Computed values

| compound | space group | case | functional | remark | result |
|---|---|---|---|---|---|
| LuWN<sub>3</sub> | R3c, no. 161 | - | PBEsol | - | effective mass of electrons 0.51 m0 |
| Co<sub>7</sub>Al<sub>2</sub> | P-3m1, no. 164 | spins ferromagnetic | LDA | - | calculated band gap E<sub>g</sub> 0.00 eV |
| Cd<sub>4</sub>SnTe<sub>5</sub> | R-3m, no. 166 | - | LDA | doubtful: it includes the strain energy of another functional's geometry | formation enthalpy -0.26 eV atom⁻¹ |
| CdPbO<sub>2</sub> | Pmm2, no. 25 | at 8 GPa | HSE06+D3 | - | calculated band gap E<sub>g</sub> 1.59 eV |
| Y<sub>4</sub>CGa<sub>2</sub> | I4/mmm, no. 139 | - | PBEsol | - | minimum optical phonon frequency ω<sub>min</sub> at the Γ point (imaginary modes negative) 83.17 cm-1 |
| YSc4Pt5 | P4/mmm | - | HSE06 | doubtful: it includes the strain energy of another functional's geometry | formation enthalpy -1.38 eV atom⁻¹ |
| CsLiO2 | C2/c | - | PBEsol | - | hole eff. mass (directional harmonic avg.) 2.135 m0 |
| V<sub>3</sub>Ag | Pm-3m, no. 221 | - | LAK | doubtful: it includes the strain energy of another functional's geometry | formation enthalpy 0.50 eV atom⁻¹ |
| Ir3Pt4 | Imm2 | - | HSE06 | - | DOS near E<sub>F</sub> (about ±0.2 eV) 1.034 states/eV per atom |
| In<sub>9</sub>GaPb<sub>2</sub> | P4/mmm, no. 123 | +0.5% biaxial strain in the (010) plane | BEEF-vdW | - | mean atomic volume 29.2 Å3/atom |
| Sr2CaTi3O9 | Pm | - | r2SCAN | - | formation enthalpy -3.44 eV atom⁻¹ |
| hexagonal zirconium(II) oxide | P-62m, no. 189 | at 20 GPa | LDA | - | calculated band gap E<sub>g</sub> 0.00 eV |